DFT results

The (100) surface of MnNi3 in I4/mmm (8.8 Å film) was studied in r²SCAN, where its electron work function equals 4.5 eV.
Within r²SCAN, a (10-10)-oriented surface of Co3Fe2Ge in P-3m1 (10.3-Å-thick slab) is found to have a mean nearest-neighbour (NN) spacing of 2.406 angstrom, a distance between the top and bottom atomic planes of the slab of 9.271 angstrom and a minimum interatomic distance of 2.322 angstrom.